Calculated properties

With r2SCAN meta-GGA, we obtain for YAuGeS3 (Pnma) a first moment of the normalized yttrium partial phonon density of states of 134 1/cm, a first moment of the normalized gold partial phonon density of states of 69 1/cm, a first moment of the normalized germanium partial phonon density of states of 121 1/cm and a first moment of the normalized sulfur partial phonon density of states of 233 1/cm.

Calculations on SrRh2Ge2 (I4/mmm) with r2SCAN meta-GGA yield a first moment of the normalized strontium partial phonon density of states of 119 1/cm, a first moment of the normalized rhodium partial phonon density of states of 166 1/cm and a first moment of the normalized germanium partial phonon density of states of 186 1/cm.

With r2SCAN meta-GGA, we obtain for GdY3V4O16 (C222) a first moment of the normalized gadolinium partial phonon density of states of 136 1/cm, a first moment of the normalized yttrium partial phonon density of states of 181 1/cm, a first moment of the normalized vanadium partial phonon density of states of 431 1/cm and a first moment of the normalized oxygen partial phonon density of states of 431 1/cm.

With r2SCAN meta-GGA, we obtain for BaSr2Si3O9 (P-1) a first moment of the normalized barium partial phonon density of states of 91 1/cm, a first moment of the normalized strontium partial phonon density of states of 141 1/cm, a first moment of the normalized silicon partial phonon density of states of 582 1/cm and a first moment of the normalized oxygen partial phonon density of states of 480 1/cm.

Calculations on Ca2(CN2)F2 (P-3m1) with r2SCAN meta-GGA yield a first moment of the normalized calcium partial phonon density of states of 223 1/cm, a first moment of the normalized carbon partial phonon density of states of 856 1/cm, a first moment of the normalized nitrogen partial phonon density of states of 563 1/cm and a first moment of the normalized fluorine partial phonon density of states of 276 1/cm.

Calculations on ReO3Cl (P21/c) with r2SCAN+rVV10 yield a first moment of the normalized rhenium partial phonon density of states of 177 1/cm, a first moment of the normalized oxygen partial phonon density of states of 474 1/cm and a first moment of the normalized chlorine partial phonon density of states of 203 1/cm.

Calculations on GaSb-I with r2SCAN+rVV10 yield a first moment of the normalized gallium partial phonon density of states of 165 1/cm and a first moment of the normalized antimony partial phonon density of states of 131 1/cm.

With r2SCAN meta-GGA, we obtain for MgPd3O6 (Cmmm) a first moment of the normalized magnesium partial phonon density of states of 236 1/cm, a first moment of the normalized palladium partial phonon density of states of 248 1/cm and a first moment of the normalized oxygen partial phonon density of states of 501 1/cm.

Calculations on SrCu2GeS4 (C2) with r2SCAN meta-GGA yield a first moment of the normalized strontium partial phonon density of states of 96 1/cm, a first moment of the normalized copper partial phonon density of states of 112 1/cm, a first moment of the normalized germanium partial phonon density of states of 208 1/cm and a first moment of the normalized sulfur partial phonon density of states of 249 1/cm.

With r2SCAN meta-GGA, we obtain for LaNb(PO4)2(SO4) (Cc) a first moment of the normalized lanthanum partial phonon density of states of 138 1/cm, a first moment of the normalized niobium partial phonon density of states of 263 1/cm, a first moment of the normalized phosphorus partial phonon density of states of 636 1/cm, a first moment of the normalized sulfur partial phonon density of states of 692 1/cm and a first moment of the normalized oxygen partial phonon density of states of 493 1/cm.

Calculations on Cr2MoSiO6 (P1) with r2SCAN+U yield a first moment of the normalized chromium partial phonon density of states of 278 1/cm, a first moment of the normalized molybdenum partial phonon density of states of 222 1/cm, a first moment of the normalized silicon partial phonon density of states of 468 1/cm and a first moment of the normalized oxygen partial phonon density of states of 495 1/cm.

Calculations on h-Fe3O4 (Cmcm) with r2SCAN+U yield a first moment of the normalized iron partial phonon density of states of 219 1/cm and a first moment of the normalized oxygen partial phonon density of states of 413 1/cm.

With r2SCAN meta-GGA, we obtain for LuInO3 (P63cm) a first moment of the normalized lutetium partial phonon density of states of 129 1/cm, a first moment of the normalized indium partial phonon density of states of 184 1/cm and a first moment of the normalized oxygen partial phonon density of states of 424 1/cm.

Calculations on Ag2PdO2 (Immm) with r2SCAN meta-GGA yield a phonon band center of 226 1/cm, a Debye characteristic temperature from the first moment of the phonon spectrum of 434 K, a largest gap in the phonon spectrum of 0 1/cm, a zero-point energy (ZPE) of 42.1 meV per atom and a specific heat at constant volume at 298 K of 0.308 J/(g K).

Calculations on β-OsP4 (P-1) with r2SCAN meta-GGA yield a first moment of the normalized osmium partial phonon density of states of 164 1/cm and a first moment of the normalized phosphorus partial phonon density of states of 367 1/cm.

Calculations on Cs3AuO (P63/mmc) with r2SCAN+rVV10 yield a first moment of the normalized cesium partial phonon density of states of 62 1/cm, a first moment of the normalized gold partial phonon density of states of 30 1/cm and a first moment of the normalized oxygen partial phonon density of states of 235 1/cm.

With r2SCAN+U, we obtain for ZnFeSi2O6 (C2/c) a first moment of the normalized zinc partial phonon density of states of 186 1/cm, a first moment of the normalized iron partial phonon density of states of 199 1/cm, a first moment of the normalized silicon partial phonon density of states of 589 1/cm and a first moment of the normalized oxygen partial phonon density of states of 510 1/cm.

Calculations on Ru2B3 (P63/mmc) with r2SCAN meta-GGA yield a first moment of the normalized ruthenium partial phonon density of states of 249 1/cm and a first moment of the normalized boron partial phonon density of states of 593 1/cm.

With r2SCAN meta-GGA, we obtain for Zr2Pt2AlSb (I-42d) a first moment of the normalized zirconium partial phonon density of states of 188 1/cm, a first moment of the normalized platinum partial phonon density of states of 118 1/cm, a first moment of the normalized aluminum partial phonon density of states of 269 1/cm and a first moment of the normalized antimony partial phonon density of states of 145 1/cm.

With r2SCAN+rVV10, we obtain for GeAsS (Pnna) a first moment of the normalized germanium partial phonon density of states of 199 1/cm, a first moment of the normalized arsenic partial phonon density of states of 170 1/cm and a first moment of the normalized sulfur partial phonon density of states of 244 1/cm.

With r2SCAN+rVV10, we obtain for MgMnSe2 (P-4m2) a first moment of the normalized magnesium partial phonon density of states of 250 1/cm, a first moment of the normalized manganese partial phonon density of states of 163 1/cm and a first moment of the normalized selenium partial phonon density of states of 139 1/cm.

With r2SCAN meta-GGA, we obtain for EuZrS3 (Pnma) a phonon band center of 181 1/cm, a Debye characteristic temperature from the first moment of the phonon spectrum of 346 K, a largest gap in the phonon spectrum of 14 1/cm, a zero-point energy (ZPE) of 33.6 meV per atom and a specific heat at constant volume at 298 K of 0.341 J/(g K).

Calculations on Mn2CoAl (F-43m) with r2SCAN meta-GGA yield a first moment of the normalized manganese partial phonon density of states of 219 1/cm, a first moment of the normalized cobalt partial phonon density of states of 209 1/cm and a first moment of the normalized aluminum partial phonon density of states of 304 1/cm.

With r2SCAN meta-GGA, we obtain for GaP3O9 (P21/c) a first moment of the normalized gallium partial phonon density of states of 236 1/cm, a first moment of the normalized phosphorus partial phonon density of states of 651 1/cm and a first moment of the normalized oxygen partial phonon density of states of 547 1/cm.